First-principles data

bare cubic TaN(100), distorted, F atom (in C4F6; bonded to C, and to Ta of the surface; one of 2 alike) of reacted octafluorocyclobutane (split into C4F6 (on Ta) and 2 × F (on Ta)), coverage 0.65 per nm² by r²SCAN+rVV10 (remark: the thin slab distorts; the surface is metastable, as it has a lower form; other products may be lower) → r(F-C) 1.39 Å, d(F–Ta_surf) 2.43 Å, z coordinate relative to the highest non-hydrogen atom of the slab without adsorbate 1.7 Å
gaseous hexafluoroethane (C2F6), F atom (bonded to C; one of 6 alike), isolated molecule by r²SCAN+rVV10 → r(F-C) 1.33 Å
Si(110) surface with each outermost Si atom capped by one H atom, F atom (in CHF2; bonded to C; one of 2 alike) of reacted CF2 (turned into CHF2 (with H from the slab, on Si)), coverage 0.80 per nm² by r²SCAN+rVV10 (remark: other products may be lower) → r(F-C) 1.38 Å, z coordinate relative to the highest non-hydrogen atom of the slab without adsorbate 2.4 Å
adsorbate-free Al(111), F atom (in CF; bonded to C) of reacted CF2 (split into CF (on Al) and F (on Al)), coverage 0.91 per nm² by r²SCAN+rVV10 (remark: other products may be lower) → r(F-C) 1.38 Å, z coordinate relative to the highest non-hydrogen atom of the slab without adsorbate 2.6 Å
bare NiSi(010), in the setting Pnma, whose b is the shortest axis, F atom (bonded to C; one of 2 alike) of intact adsorbed CF2, coverage 0.89 per nm² by r²SCAN+rVV10 (remark: the thin slab distorts; the surface is metastable, as it has a lower form; at best metastable, as a reacted form is lower; a bond of the surface opens) → r(F-C) 1.35 Å, z coordinate relative to the highest non-hydrogen atom of the slab without adsorbate 2.4 Å